{"compound": "B diffusion along the (10-13)[1-210] symmetric tilt grain boundary in hcp Ru", "method": "PBEsol", "remark": "the same calculation in r2SCAN missed its lab check", "ΔE_seg (reference: most stable solute site in bulk Ru, negative = segregation favored) [eV]": -2.07}